[r2SCAN-L] tetragonal SrLaSi4 (I-4m2, tetragonal), Ta_Sr center, 1 in 9 (remark: doubtful: it includes the strain energy of another functional's geometry): substitution energy = 3.47 eV
[PET-OMAD-S (machine-learned potential)] ZrCo3B2 (R-3m), Ti substituting for Zr (site 1 of 2), 1 in 6: substitution energy = 0.24 eV
[PET-MAD-S 1.6 (machine-learned potential)] Ti2AlC (R3m), Zr substituting for Ti (site 1 of 2), 1 in 14: substitution energy = 0.39 eV
[GAM] Hf2IrAl3 (P63/mmc), Pt substituting for Ir, 1 in 6: substitution energy = -0.09 eV
[LDA] hexagonal Y6NiSn2 (P-62m, hexagonal), Pb_Sn center, 1 in 6 (remark: doubtful: it includes the strain energy of another functional's geometry): substitution energy = 0.40 eV
[optB86b-vdW] rhombohedral Mg2Pd3Sn2 (R3m, rhombohedral), Cd_Pd center (site 2 of 3), 1 in 12 (remark: doubtful: it includes the strain energy of another functional's geometry): substitution energy = 1.86 eV
[PBEsol] Ti3SiGe2 (P63/mmc), Nb substituting for Ti (next to 6 Ge), 1 in 18: substitution energy = 0.58 eV
[PBEsol] monoclinic Na3InSb2 (P21/c, monoclinic), Ge_Sb center (site 3 of 4), 1 in 16: substitution energy = 1.14 eV
[rVV10] rhombohedral Bi3Se4 (R-3m, rhombohedral), Ge_Bi center (site 2 of 2), 1 in 12 (remark: doubtful): substitution energy = -0.14 eV
[r2SCAN] L12 TaCo3 (Pm-3m, cubic), As_Co center, 1 in 24: substitution energy = -0.16 eV
[HSE06] trigonal Cu2Al3 (P-3m1, trigonal), Nb_Al center (11-fold site), 1 in 18 (remark: doubtful): substitution energy = 0.92 eV
[HSE06] AgAlSiSe4 (I-4), Zn substituting for Ag, 1 in 5 (remark: doubtful: it includes the strain energy of another functional's geometry): substitution energy = 1.18 eV
[OFR2] trigonal ScGa2Al3N6 (P3m1, trigonal), P_N center (site 4 of 6), 1 in 18 (remark: doubtful: it includes the strain energy of another functional's geometry): substitution energy = 2.82 eV
[PBEsol] trigonal Cr4TiSe8 (P-3m1, trigonal), Bi_Se center (4-fold site), 1 in 16: substitution energy = 1.49 eV
[PET-OMat-S+D3(BJ) (machine-learned potential)] monoclinic SrPt4As6 (C2/c, monoclinic), Si_As center (site 2 of 3), 1 in 24: substitution energy = 0.26 eV
[rVV10] triclinic HfSn3S4Se4 (P1, triclinic), Br_S center (site 1 of 3), 1 in 12: substitution energy = -0.73 eV
[LDA] Ga2SeS (R3m), Cl substituting for Se, 1 in 7 (remark: doubtful: it includes the strain energy of another functional's geometry): substitution energy = 0.62 eV
[rVV10] trigonal NbMoSe3Te (P-3m1, trigonal), Bi_Se center (site 3 of 3), 1 in 18: substitution energy = 1.78 eV
[MS0] γ-SrRh2As2, Pb_As center, 1 in 10 (remark: doubtful: it includes the strain energy of another functional's geometry): substitution energy = 1.21 eV
[r2SCAN] tetragonal SrMg2H6 (P4/mmm, tetragonal), Sb_Mg center, 1 in 8: substitution energy = 3.75 eV
[rev-vdW-DF2] hexagonal TaMoS4 (P-6m2, hexagonal), I_S center (next to 3 Mo), 1 in 16: substitution energy = 1.18 eV
[PBEsol] fergusonite YNbO4, Ag_Nb center, 1 in 4: substitution energy = 12.41 eV
[PBEsol] trigonal Pt2Si (P31m, trigonal), vanadium substitutional on Pt (4-fold site), 1 in 18 (remark: doubtful: a reported test of magnetic order or of stability may not show what is said of it): substitution energy = 1.14 eV
[r2SCAN] tetragonal TiMo2 (I4/mmm, tetragonal), Hf_Ti center, 1 in 9: substitution energy = 0.26 eV
[r2SCAN+rVV10] rhombohedral CaB2GeO6 (R-3, rhombohedral), Bi_Ge center, 1 in 4: substitution energy = 3.64 eV
[r2SCAN] orthorhombic Zr3AlS (Cmcm, orthorhombic), Pb_Zr center (15-fold site), 1 in 18: substitution energy = 2.19 eV
[r2SCAN] monoclinic Pb7S5Se2 (C2/m, monoclinic), Au_Pb center (site 4 of 4), 1 in 21: substitution energy = 2.22 eV
[LDA] tetragonal GeSi3 (P-4m2, tetragonal), Co_Si center (site 3 of 4), 1 in 24 (remark: doubtful: it includes the strain energy of another functional's geometry): substitution energy = 1.69 eV
[r2SCAN+SOC] orthorhombic Si4C (Imm2, orthorhombic), Ga_Si center (site 2 of 5), 1 in 40 (remark: doubtful: it includes the strain energy of another functional's geometry): substitution energy = 0.53 eV
[HSE06] MgNi2AsO6 (R3), Te substituting for As, 1 in 4 (remark: doubtful: the cell isn't fully relaxed): substitution energy = -1.05 eV
[PBEsol] triclinic Pb3Sn2HgSe6 (P-1, triclinic), Au_Pb center (site 2 of 2), 1 in 9: substitution energy = 1.47 eV
[PBEsol] tetragonal MgCu2Zn4 (I4/mmm, tetragonal), Ga_Mg center, 1 in 4: substitution energy = 0.68 eV